Calculations on an O vacancy with added S near the interface of amorphous HfO2 on amorphous SiO2 (0.3 Å into the amorphous HfO2 from interface 1) with HSE06 (remark: one site in one model; includes a wider rearrangement of the stack; this method missed its lab check) yield a +2/0 CTL referenced to the VBM of amorphous HfO2 of 1.63 eV.